DFT results

[LAK on r2SCAN geometries] a-InGaZnO4 (cooling rate 270 K/ps), H atom (of a hydroxyl; nearest O at 0.991 and 1.71 Å; its O has Zn at 1.94 Å (which has 4 O), Ga at 2.13 Å (5 O), In at 2.39 Å (6 O)) at interstitial H (charge -1; as a hydroxyl; nearest metals Zn at 2.1 Å, Ga at 2.3 Å, Ga at 2.5 Å, In at 2.9 Å and In at 3.2 Å) (remark: such values missed their lab check, which had only other elements; a learned potential made the glass; metals trap two of the electrons, and in HSE06 such forms are almost never as stable as charge +1; includes a lasting rearrangement of the glass): ²H quadrupole coupling C_Q (eQV_zz/h) = 0.210 MHz, asymmetry η_Q of the quadrupole coupling tensor = 0.12
[optB88-vdW//rev-vdW-DF2] H2 adsorbed on Mo/N-terminated β-Mo2N(001) (remark: the same calculation in rev-vdW-DF2 missed its lab check): binding energy to the surface (negative if bound) = -0.55 eV
[RPBE ΔSCF on r2SCAN+rVV10 geometries] Ir(111), with a quarter layer of O in fcc hollows (2×2), Si atom (bonded to N and 3 C; one of 2 alike) of intact adsorbed SiMe3(NHSiMe3), coverage 0.98 per nm² (remark: its lab check passed, but had no case like this): binding energy of the Si 2p3/2 photoemission line (zero at the Fermi level, calibrated using one measured line) = 99.84 eV
[DFT-r2SCAN] B4 zinc(II) oxide, Al substitutional on Zn, in the q = +1 charge state (remark: such values missed their lab check, which had only other elements): initial-state Zn 2p core-level binding-energy shift relative to the perfect crystal, averaged over 12 atoms 3.2 Å from the defect center = 0.55 eV
[optB88-vdW on rev-vdW-DF2 geometries] (0001) face of bare ruthenium, ordered monolayer of the phosphonic acid C4H11O3P (R-PO(OH)2 → RPO3* + H2, R = butyl), Γ = 3.17 molecules nm⁻², 1/cell (remark: not checked against measurements): reaction energy per molecule relative to the uncoated surface and gas-phase molecules (negative = favorable) = -2.39 eV
[r2SCAN+rVV10] a-SiO2 (4.1 OH/nm²), Cl atom (bonded to Al; accepting an H bond from O; one of 3 alike) of intact adsorbed AlCl3, adsorbate coverage of 0.69 per nm² (remark: one small patch, and a learned potential made the glass; the surface is metastable, as it has a lower form): Cl–Al bond length = 2.12 Å, r(H···A) as hydrogen-bond acceptor from O–H = 2.52 Å, vertical position with respect to the top non-H surface atom prior to adsorption = 2.5 Å
[DD-RSH-CAM] InAl7N8 (space group Cm), Ga on Al's site, an ordered alloy, on the 2a site with 4 N neighbours at a mean 1.91 Å: shortest Ga–N separation, defect charge 0 = 1.94 Å, Ga off-site displacement, q = 0 = 0.01 Å
[optB88-vdW//rev-vdW-DF2] loss of one O atom from adsorbed MoO2Cl2 to the Mo(110) surface, leaving MoOCl2* and O*, at a zinc precoverage of 14.3 atoms per nm², 1.12 nm² of surface per periodic cell (remark: the same calculation in rev-vdW-DF2 missed its lab check on clean surfaces' barriers): activation energy from the adsorbed reactant = 1.29 eV, transition-state energy referenced to the vapour-phase reactant = -0.10 eV, change in apparent activation energy relative to the clean surface, both measured from the gas phase = 4.61 eV
[RPBE//rev-vdW-DF2] loss of one O atom from adsorbed CF3C(O)O to the Rh(211) surface, leaving CF3CO* and O*: activation energy from the adsorbed reactant = 1.98 eV
[r2SCAN+rVV10] clean RuAl(110) surface after uptake of 8.0 Br atoms/nm², simulation cell with a 1.00 nm² cross-section parallel to the surface (remark: r2SCAN+rVV10's magnetism here may be an artefact; this method missed its lab check on level shifts): Φ = 4.65 eV, change in work function from the unmodified surface = -0.18 eV
[RPBE + transition-state theory with r2SCAN vibrations] Rh2Si (space group Pnma), interstitial Si (remark: the same calculation in r2SCAN missed its lab check on diffusion in compounds): lg D of the migrating defect in the [100] direction (a axis), D in cm² s⁻¹, 300 °C = -8.7
[r2SCAN+rVV10//rev-vdW-DF2] the reaction Al(CH3)2Br* → Al(CH3)2* + Br* on Al-terminated Al3Ti(110) (remark: the same calculation in rev-vdW-DF2 missed its lab check; only an estimate, as no saddle converged; the top lies below the separated reactants or products): transition-state energy referenced to the vapour-phase reactant = -1.36 eV
[TASK on r2SCAN geometries] SnO2 (tetragonal, P42/mnm) with 4.17% As occupancy of the Sn site (1.1×10²¹ cm⁻³), periodically repeated neutral dopants, lattice constants fixed at the undoped r2SCAN values, no SOC (remark: not checked against measurements): change in VBM energy due to doping, with the host atom cores as reference = 0.016 eV, retained spectral weight at the valence band maximum (VBM) = 98 %, arsenic character of the valence band edge = 0.0 %, CBM energy of the doped crystal relative to the pristine CBM, after alignment at the host cores = -0.388 eV, Bloch character retained by the conduction band edge = 88 %, arsenic character of the conduction band edge = 8.2 %
[PBEsol ΔSCF on r2SCAN+rVV10 geometries] NH2- and NH-covered beta-phase Si3N4(0001) (6.0 and 6.0 per nm², respectively), Cl atom (in BClH2N; bonded to B) of the adsorbed product of the step N-BCl2* + NH3 → N-BCl(NH2)* + HCl (earlier: BCl3 binds at N-H and loses Cl as HCl), adsorbate coverage of 0.67 per nm² (remark: its lab check passed, but had no case like this; the product may have lower forms): Cl 2p3/2 binding energy (referenced to the vacuum level of the adsorbate-free surface, calibrated to one measured line) = 203.62 eV
[B2GP-PLYP-D3(BJ)//ωB97X-D3(BJ)] gas-phase dissociative electron attachment e⁻ + InEtCl2 → InEtCl + Cl⁻ (remark: not checked against measurements): minimum energy thermochemically required for the reaction at 0 K = 0.32 eV
[ωB97M-V/C-PCM//B3LYP-D4] ethylenediamine-promoted Si–O bond hydrolysis of the SiO2 cluster model SiF3-OSiH3 in water, with 3 extra explicit water molecules and 1 M etchant, via an associative route other than the lowest route identified (remark: this method missed its lab check; rough, as a constrained structure stands in for a saddle): activation free energy at 25 °C (largest rise from the reactants or any earlier minimum) = 43.9 kJ mol⁻¹
[DFT-r2SCAN] V_O defect in the interface region of HfO2 on Ge(001), 0.4 Å into the amorphous HfO2 from interface 1, the upper (001) face of Ge against HfO2, total charge +1, reaction: H in the O vacancy → the vacancy + H on a nearby anion (remark: one path at one site in one model; may include a change elsewhere in the stack; only H's modes are counted; not checked against measurements): ZPE(TS) − ZPE(initial state), H isotope = -0.048 eV, ΔE_ZPE‡ (forward, D) = -0.034 eV, zero-point energy correction to the reverse barrier for hydrogen = -0.197 eV, ZPE correction to the reverse activation energy (D) = -0.139 eV, zero-point vibrational energy (ZPVE) correction to the energy of reaction, with H = 0.150 eV, ZPE correction to ΔE_rxn with D in place of H = 0.106 eV
[LAK ΔSCF on r2SCAN geometries] amorphous gallium zinc oxide with an atomic Ga:Zn ratio of 1:5, Zn atom (with a share of the trapped electrons; neighbours O at 2.02, 2.03 and 2.10 Å; nearest metal Ga at 2.52 Å; 1.68 Å from the defect) at an O vacancy (charge 0; the missing O was bonded to 1 Ga and 2 Zn; nearest metals Ga at 1.6 Å, Zn at 1.7 Å, Zn at 2.4 Å, Zn at 2.8 Å and Zn at 2.8 Å) (remark: not checked against measurements; a learned potential made the glass): Zn 2p core-level binding energy shift relative to the Zn average in the defect-free film = -0.44 eV
[r2SCAN + T-matrix and Boltzmann transport] cubic gallium(III) arsenide, Re substitutional on Ga, charge-neutral (remark: this method missed its lab check): number density of defects degrading the 300 K lattice thermal conductivity by 10% = 2.2e+19 cm⁻³, number density of defects degrading the 300 K lattice thermal conductivity by 50% = 2.9e+20 cm⁻³
[LAK on r2SCAN geometries] non-crystalline In–Ga–Zn oxide with [In]:[Ga]:[Zn] = 1:2:1, O atom (bonded to 3 Ga; 3.78 Å from the defect) at an O vacancy holding one H (charge -1; as H on metal; the missing O was bonded to 2 In and 1 Ga; nearest metals Ga at 1.6 Å, In at 1.9 Å, In at 2.3 Å, In at 3.2 Å and Zn at 3.3 Å) (remark: such values missed their lab check; a learned potential made the glass; metals trap two of the electrons, and in HSE06 such forms are almost never as stable as charge +1): ¹⁷O NMR quadrupolar coupling parameter C_Q = 5.47 MHz
[HSE06 on r2SCAN+rVV10 geometries] wurtzite AlN alloyed with In at 16.7% of the cation sites, (0001) film, in-plane biaxial strain -3%, a single quasi-random Al40In8N48 configuration, best (lowest) unconstrained path found for reversing P in 48 f.u.: theoretical VBM–CBM gap (at the transition state) = 3.72 eV
[LAK on r2SCAN geometries] non-crystalline In–Ga–Zn oxide with [In]:[Ga]:[Zn] = 1:3:6, O atom (of a hydroxyl; neighbours Zn at 2.04 Å (which has 5 O), Zn at 2.09 Å (4 O), In at 2.15 Å (6 O); H at 1.028 Å; 1.03 Å from the defect) at interstitial H (charge +1; as a hydroxyl; nearest metals Zn at 2.5 Å, Zn at 2.7 Å, In at 2.7 Å, Zn at 2.7 Å and Ga at 2.8 Å) (remark: such values missed their lab check; a learned potential made the glass; includes a lasting rearrangement of the glass; the sign means little, as η is near 1): ¹⁷O NMR quadrupolar coupling parameter C_Q = 3.90 MHz, asymmetry η_Q of the quadrupole coupling tensor = 0.93
[DFT-r2SCAN] nickel disilicide (NiSi2) (space group Fm-3m, No. 225), Al substitutional on Si (remark: not checked against measurements; the real crystal may never be dilute in its defects): defect formation energy relative to the lowest-energy Al site at the Ni-rich limit where a native defect becomes spontaneous = 0.00 eV, defect formation energy relative to the lowest-energy Al site at the Si-rich limit where a native defect becomes spontaneous = 0.00 eV, formation energy above that of the most favorable Al site, for chemical potentials at the middle of their allowed range = 0.00 eV
[ωB97X-D3(BJ)] product complex of the gas-phase reaction CH3CH2OH + Si(OH)3(Si(OH)3) → SiH(OH)3 + Si(OH)3(OCH2CH3), singlet; second reactant: a molecular model of an oxygen vacancy, which is an Si-Si bond; surface modeled: silica: S_rel (298 K, 1 bar, separated reactants as zero) = -182.3 J/(mol K), Σq_Hirshfeld (atoms of reactant 1) = -0.18 e